Simulation summary

The (Mn_Ga–N_i) defect complex in wurtzite gallium(III) nitride (charge +1, spin 2, about Cs symmetry, nucleus: Ga with 4 N at 1.94 to 1.96 Å, 3.17 Å from the atom with the most spin, mean of 2 alike) was studied in DD-PBE0 on HSE06 geometries (remark: a state with opposed spins is lower; not HSE06's ground state), where its CQ(⁶⁹Ga) equals 6.93 MHz and its net spin within the atom's Voronoi cell equals 0.009 electrons.
In on Ga's site next to Zn on Ga's site in beta-Ga2O3 in C2/m (charge 0, spin 1/2, on the Ga site with 4 O at a mean 1.84 Å and the Ga site with 6 O at a mean 2.00 Å, about Cs symmetry, nucleus: Ga with 4 O at 1.83 to 1.87 Å, 4.44 Å from the atom with the most spin, mean of 2 alike) was studied in DD-PBE0 on HSE06 geometries (remark: the sign means little, as η is near 1), where its CQ(⁶⁹Ga) equals -15.2 MHz.